{"formula": "trigonal CaB6N6H2", "sg": "P3, #143", "xc": "r²SCAN+rVV10", "average volume per atom [Å³ per atom]": 11}
{"formula": "double perovskite Cs2AgAuCl6", "sg": "I4/mmm, #139", "xc": "DFT-HSE06", "computed E_g [eV]": 1.0}